{"compound": "theta-phase CuAl2, (101)[010] symmetric tilt GB, W on Cu site", "system": "most stable site, solute coverage of 1 atom per 0.92 nm²", "method": "r²SCAN", "remark": "a lower structure of the clean boundary exists", "shortest W-Al distance from the solute [Å]": 2.53, "shortest W-Cu distance from the solute [Å]": 2.56, "Bader charge of the W solute [e]": -3.55, "V_Voronoi of the W solute [Å^3]": 13.3}